InScLa2O6 (P2_1/c), at a pressure of 9 GPa
functional: DFT-HSE06
computed smallest direct gap: 5.654 eV

MoSnCu6S8 (F-43m), applied [110]–[001] shear of +3.6%
functional: DFT-PBEsol
computed smallest direct gap: 0.413 eV